Computed values

Zn on Ga's site with added H near the interface of Si3N4 on the polar faces of GaN, interface 1 (Si3N4 on Ga-polar GaN(0001)), 3.5 Å into the GaN by r²SCAN (remark: one site in one model; shallow levels aren't counted; its depth differs with its charge) => stable charge across the gap of GaN 0.00 e
H interstitial defect near the SiO2–GaN(1-100) interface, site in a-SiO2 at 0.9 Å from interface no. 2, bound to 1 O in the +1 state and to 1 Si in the -1 state by r²SCAN (remark: one site in one model; shallow levels aren't counted) => stable charge across the gap of GaN 1 e